Simulation summary

Nb₈V (I4/mmm, no. 139), (105) facet; DFT-r2SCAN; surface energy: 2.36 J/m2
Pb₂ZrTiO₆ (R3, no. 146), (01-12) facet; DFT-r2SCAN (remark: perhaps lowered by a distortion); surface energy: 0.99 J/m2